| Crystal | Space group | Case | Functional | Remark | E_f [eV/atom] |
|---|---|---|---|---|---|
| Sr₂SeBr₂ | R-3m, rhombohedral | freestanding sheet, 1 layer | vdW-DF-C09 | - | -2.39 |
| ZrNbRu₂ | Fm-3m, cubic | - | vdW-DF-C09 | doubtful: it includes the strain energy of another functional's geometry | -0.40 |
| Zr₂W₂C₃ | R-3m, rhombohedral | - | DFT-HSE06 | doubtful: it includes the strain energy of another functional's geometry | -0.56 |
| Hf₃ZrTi₂S₄Se₈ | P1, triclinic | - | r2SCAN+D3(BJ) | - | -1.57 |